Computed values

third transition state in the aqueous cleavage of the Si-Ge bond of SiH2(GeH3)-GeH3 (a cluster model of SiGe) by water (helped by ethylenediamine), 3 further explicit waters, etchant at 1 mol/L, associative path; at this point: H transfer by ωB97M-V/SMD//B3LYP-D4 => central Si atomic charge (IAO) 0.87 e, charge of the departing Ge atom in the intrinsic atomic orbital basis -0.10 e
third transition state in the aqueous cleavage of the Si-Si bond of SiH2(OH)-SiH2OH (a cluster model of silicon) by HF2⁻, 3 further explicit waters, etchant at 1 mol/L, associative path; at this point: 2 H transfers by ωB97M-V/SMD//B3LYP-D4 => central Si atomic charge (IAO) 1.42 e, charge of the departing Si atom in the intrinsic atomic orbital basis 0.34 e
third transition state in the aqueous cleavage of the Si-Si bond of SiH(GeH3)(SiH3)-SiH3 (a cluster model of SiGe) by F⁻, 3 further explicit waters, etchant at 1 mol/L, associative path; at this point: Si-O forms and H transfer by ωB97M-V/SMD//B3LYP-D4 => central Si atomic charge (IAO) 0.77 e, charge of the departing Si atom in the intrinsic atomic orbital basis -0.07 e, bond order (Wiberg) of the nascent Si–O bond 0.28
third transition state in the aqueous cleavage of the Si-H bond of SiH2(GeH3)-H (a cluster model of SiGe) by OH⁻, 3 further explicit waters, etchant at 1 mol/L, associative path; at this point: H transfer by ωB97M-V/SMD//B3LYP-D4 => central Si atomic charge (IAO) 0.91 e, charge of the departing H atom in the intrinsic atomic orbital basis -0.41 e
second transition state in the aqueous cleavage of the Si-Si bond of SiH3-SiH3 (a cluster model of silicon) by water, 3 further explicit waters, in pure water, direct path with no adduct; at this point: 2 H transfers by ωB97M-V/SMD//B3LYP-D4 => central Si atomic charge (IAO) 1.01 e, charge of the departing Si atom in the intrinsic atomic orbital basis -0.12 e
fourth intermediate in the aqueous oxidation of the Si-Sn bond of SiF3-SnH3 (a cluster model of SiGeSn) by HO2⁻, 3 further explicit waters, etchant at 1 mol/L, multistep oxidation; at this point: with the bond broken and a new group on the center by ωB97M-V/SMD//B3LYP-D4 => central Si atomic charge (IAO) 2.01 e, charge of the departing Sn atom in the intrinsic atomic orbital basis -0.15 e
the third transition state in the aqueous cleavage of the Si-Si bond of SiH2(OH)-SiH2PH2 (a cluster model of phosphorus-doped silicon) by F⁻, 3 further explicit waters, etchant at 1 mol/L, associative path; at this point: H transfer by ωB97M-V/SMD//B3LYP-D4 => central Si atomic charge (IAO) 1.41 e, charge of the departing Si atom in the intrinsic atomic orbital basis -0.01 e
the second transition state in the aqueous cleavage of the Si-Si bond of SiH(OSiH3)(SiH3)-SiH3 (a cluster model of silicon's native oxide) by HF2⁻, 3 further explicit waters, etchant at 1 mol/L, associative path; at this point: Si-Si breaks by ωB97M-V/SMD//B3LYP-D4 => central Si atomic charge (IAO) 1.26 e, charge of the departing Si atom in the intrinsic atomic orbital basis -0.28 e
the second intermediate in the aqueous cleavage of the Si-Si bond of SiH2(SiH3)-SiH3 (a cluster model of silicon) by water (helped by ethylenediamine), 3 further explicit waters, etchant at 1 mol/L, associative path; at this point: with the bond broken and a new group on the center by ωB97M-V/SMD//B3LYP-D4 => central Si atomic charge (IAO) 0.86 e, charge of the departing Si atom in the intrinsic atomic orbital basis -0.32 e, Si-O WBO (newly formed bond) 0.76
the third transition state in the aqueous cleavage of the Si-Si bond of Si(OH)-Si across the dimer of a nine-atom cage cut from Si(100) and capped with H (a cluster model of silicon) by HF, 3 further explicit waters, etchant at 1 mol/L, associative path; at this point: 2 H transfers by ωB97M-V/SMD//B3LYP-D4 => central Si atomic charge (IAO) 1.15 e, charge of the departing Si atom in the intrinsic atomic orbital basis -0.23 e
the third transition state in the aqueous cleavage of the Si-Si bond of SiH3-SiH3 (a cluster model of silicon) by HO2⁻ (keeping its O-O bond), 3 further explicit waters, etchant at 1 mol/L, associative path; at this point: 2 H transfers by ωB97M-V/SMD//B3LYP-D4 => central Si atomic charge (IAO) 1.01 e, charge of the departing Si atom in the intrinsic atomic orbital basis -0.02 e
the second transition state in the aqueous cleavage of the Si-Ge bond of SiH(GeH3)(SiH3)-GeH3 (a cluster model of SiGe) by HF, 3 further explicit waters, etchant at 1 mol/L, associative path; at this point: Si-Ge breaks by ωB97M-V/SMD//B3LYP-D4 => central Si atomic charge (IAO) 0.76 e, charge of the departing Ge atom in the intrinsic atomic orbital basis -0.33 e
the second transition state in the aqueous cleavage of the Si-Si bond of SiH(OH)-SiH2 in the ring SiH(OH)(SiH2)4 (a cluster model of amorphous silicon) by water, 3 further explicit waters, in pure water, direct path with no adduct; at this point: 2 H transfers by ωB97M-V/SMD//B3LYP-D4 => central Si atomic charge (IAO) 1.23 e, charge of the departing Si atom in the intrinsic atomic orbital basis -0.16 e
third transition state in the aqueous cleavage of the Si-Si bond of Si(OH)-Si across the dimer of a nine-atom cage cut from Si(100) and capped with H (a cluster model of silicon) by HF2⁻, 3 further explicit waters, etchant at 1 mol/L, associative path; at this point: H transfer by ωB97M-V/SMD//B3LYP-D4 => central Si atomic charge (IAO) 1.15 e, charge of the departing Si atom in the intrinsic atomic orbital basis -0.22 e
the fourth transition state in the aqueous cleavage of the Si-Si bond of Si(SiH3)F2-SiH3 (a cluster model of silicon) by HF2⁻ with NH4⁺, 3 further explicit waters, etchant at 1 mol/L, its parts already together, associative path; at this point: 2 H transfers by ωB97M-V/SMD//B3LYP-D4 => central Si atomic charge (IAO) 1.67 e, charge of the departing Si atom in the intrinsic atomic orbital basis -0.26 e
second intermediate in the aqueous cleavage of the Si-Si bond of Si(OH)3-SiH3 (a cluster model of silicon) by HF, 4 further explicit waters, etchant at 1 mol/L, associative path; at this point: with the bond broken and a new group on the center by ωB97M-V/SMD//B3LYP-D4 => central Si atomic charge (IAO) 1.99 e, charge of the departing Si atom in the intrinsic atomic orbital basis -0.20 e, Si-F WBO (newly formed bond) 0.62
third transition state in the aqueous cleavage of the Si-Si bond of SiH(SiH3)2-SiH3 (a cluster model of silicon) by water (helped by ethylenediamine), 3 further explicit waters, etchant at 1 mol/L, associative path; at this point: H transfer by ωB97M-V/SMD//B3LYP-D4 => central Si atomic charge (IAO) 0.72 e, charge of the departing Si atom in the intrinsic atomic orbital basis -0.02 e
third transition state in the aqueous cleavage of the Si-Si bond of SiH2(OH)-Si(OH)3 (a cluster model of silicon) by HF, 3 further explicit waters, etchant at 1 mol/L, associative path; at this point: 3 H transfers by ωB97M-V/SMD//B3LYP-D4 => central Si atomic charge (IAO) 1.42 e, charge of the departing Si atom in the intrinsic atomic orbital basis 1.09 e
second intermediate in the aqueous cleavage of the Si-Si bond of Si(OH)3-SiH3 (a cluster model of silicon) by water (helped by NH3), 3 further explicit waters, etchant at 1 mol/L, associative path; at this point: with the bond broken and a new group on the center by ωB97M-V/SMD//B3LYP-D4 => central Si atomic charge (IAO) 1.94 e, charge of the departing Si atom in the intrinsic atomic orbital basis -0.24 e
the second intermediate in the aqueous cleavage of the Si-Ge bond of SiH(GeH3)(OH)-GeH3 (a cluster model of SiGe) by HF, 3 further explicit waters, etchant at 1 mol/L, associative path; at this point: with the bond broken and a new group on the center by ωB97M-V/SMD//B3LYP-D4 => central Si atomic charge (IAO) 1.30 e, charge of the departing Ge atom in the intrinsic atomic orbital basis -0.31 e, Si-F WBO (newly formed bond) 0.58
fourth transition state in the aqueous cleavage of the Si-Si bond of SiH2(SiH3)-SiH3 (a cluster model of silicon) by F⁻, 1 further explicit water, etchant at 1 mol/L, associative path; at this point: H transfer by ωB97M-V/SMD//B3LYP-D4 => central Si atomic charge (IAO) 0.90 e, charge of the departing Si atom in the intrinsic atomic orbital basis -0.08 e
third intermediate in the aqueous cleavage of the Si-Sn bond of SiF3-SnH3 (a cluster model of SiGeSn) by HF, 3 further explicit waters, etchant at 1 mol/L, associative path; at this point: with the bond broken and a new group on the center by ωB97M-V/SMD//B3LYP-D4 => central Si atomic charge (IAO) 2.10 e, charge of the departing Sn atom in the intrinsic atomic orbital basis 0.00 e, Si-O WBO (newly formed bond) 0.45
fourth transition state in the aqueous cleavage of the Si-Ge bond of Si(GeH3)F2-GeH3 (a cluster model of SiGe) by F⁻, 3 further explicit waters, etchant at 1 mol/L, associative path; at this point: 2 H transfers by ωB97M-V/SMD//B3LYP-D4 => central Si atomic charge (IAO) 1.70 e, charge of the departing Ge atom in the intrinsic atomic orbital basis -0.34 e
intermediate 2 of the SiHF2-GeH3 + OH⁻ reaction in water (Si–Ge scission, cluster model of SiGe), 3 further explicit waters, etchant at 1 mol/L, associative path; at this point: with the bond broken and a new group on the center by ωB97M-V/SMD//B3LYP-D4 => central Si atomic charge (IAO) 1.79 e, charge of the departing Ge atom in the intrinsic atomic orbital basis -0.40 e, Si-O WBO (newly formed bond) 0.88